DFT results

Sn<sub>2</sub>Mo in Fddd by r2SCAN+rVV10 => density of states within about 0.4 eV of the Fermi level 0.462 states/eV per atom